First-principles data

r2SCAN run on LiF (Fm-3m), shear plane (111), shear direction [11-2], remaining stresses zero finished: bond distance r_Li–F (bond with the largest elongation, shear strain 0%) = 1.995 Å, bond distance r_Li–F (bond with the largest elongation, shear strain 1.4%) = 2.002 Å, bond distance r_Li–F (bond with the largest elongation, shear strain 3.5%) = 2.014 Å, bond distance r_Li–F (bond with the largest elongation, shear strain 7%) = 2.036 Å, bond distance r_Li–F (bond with the largest elongation, shear strain 10.5%) = 2.059 Å, bond distance r_Li–F (bond with the largest elongation, shear strain 14%) = 2.084 Å